Crystal & System & Method & Remark & Surface stress f_xx (x along the 5.11 Å cell edge, tensile > 0) [N/m] & Surface stress perpendicular to the 5.11 Å cell edge (tensile positive) [N/m] & Surface shear stress magnitude along the 5.11 Å cell vector [N/m] \\
\hline
slab model of the monoclinic Hf0.5Zr0.5O2 (001) surface (P21/c, free-standing, 6 cation layers) & Hf and Zr in alternate planes, with 4 H2O taken up on each face per 27 Å² cell & r2SCAN+rVV10 & not checked against measurements & -0.98 & -2.00 & 0.42 \\